First-principles data

Within HSE06, Na_Ga in monoclinic gallium(III) oxide (Ga site, CN = 6 (O), d_avg = 2.00 Å, M = 1 μB (q = -1), 0 μB (q = -2)) (remark: the carrier changes its orbital on the way; such barriers missed their lab check, and real ones can be far lower) is found to have a classical electron trapping barrier from configuration-coordinate potential energy curves, defect charge -1 before capture of 0.40 eV and a Marcus electron-capture barrier, q = -1 of 0.63 eV.
V_Si–S_C in 4H-silicon carbide in P63mc (at the h site of C and the k site of Si, spin moment 1 μB in charge state -1 and 0 μB in charge state -2) was studied in r2SCAN (remark: the carrier changes its orbital on the way; such barriers missed their lab check, and real ones can be far lower), where its classical electron trapping barrier from configuration-coordinate potential energy curves, defect charge -1 before capture equals 0.09 eV, its Marcus electron-capture barrier, q = -1 equals 0.12 eV and its Marcus barrier for valence-band hole capture by the -2 charge state equals 1.80 eV.
Within r2SCAN, Bi_Zr in monoclinic zirconium dioxide in P21/c (total magnetic moment 1 μB for q = 0 and 0 μB for q = -1) (remark: one charge is never the lowest (negative U); such barriers missed their lab check, and real ones can be far lower) is found to have a classical electron trapping barrier from configuration-coordinate potential energy curves, defect charge 0 before capture of 1.22 eV and a Marcus electron-capture barrier, q = 0 of 1.41 eV.
F_i–Fe_Ga in α-gallium(III) nitride (total magnetic moment 4 μB for q = 0 and 5 μB for q = -1) was studied in HSE06 (remark: the same atoms are lower as another defect; such barriers missed their lab check, and real ones can be far lower), where its classical electron trapping barrier from configuration-coordinate potential energy curves, defect charge 0 before capture equals 0.78 eV, its Marcus electron-capture barrier, q = 0 equals 1.06 eV and its Marcus barrier for valence-band hole capture by the -1 charge state equals 0.03 eV.
V_N–P_Si in β-silicon nitride (N site, CN = 3 (Si), d_avg = 1.74 Å, M = 1 μB (q = -1), 0 μB (q = -2)) was studied in r2SCAN (remark: one charge is never the lowest (negative U); the carrier changes its orbital on the way; such barriers missed their lab check, and real ones can be far lower), where its classical electron trapping barrier from configuration-coordinate potential energy curves, defect charge -1 before capture equals 0.00 eV and its Marcus electron-capture barrier, q = -1 equals 0.00 eV.
Within DD-r2SCAN, Cu_i–C_O in α-quartz silicon dioxide (spin magnetic moments of 1 and 0 μB in charge states -2 and -3, respectively, metastable in charge state -2) (remark: one charge is never the lowest (negative U); an unsure charge correction; such barriers missed their lab check, and real ones can be far lower) is found to have a classical electron trapping barrier from configuration-coordinate potential energy curves, defect charge -2 before capture of 0.52 eV and a Marcus electron-capture barrier, q = -2 of 0.53 eV.
Si_i–Pt_Si in diamond cubic silicon in Fd-3m (total magnetic moment 1 μB for q = +1 and 0 μB for q = 0) was studied in r2SCAN (remark: it has rearranged away from the named sites; one charge would lose its carrier to a band; depends on the cell's size; from an extrapolated curve; such barriers missed their lab check, and real ones can be far lower), where its classical activation energy for hole capture at charge 0, from the CC diagram equals 0.08 eV.
Within r2SCAN, interstitial H next to interstitial O in bixbyite In2O3 in Ia-3 (net spin 0 μB at charge +1 and 1 μB at charge 0, in a metastable form at charge +1) (remark: one charge is never the lowest (negative U); one vibration describes it poorly; such barriers missed their lab check, and real ones can be far lower) is found to have a classical electron trapping barrier from configuration-coordinate potential energy curves, defect charge +1 before capture of 0.60 eV.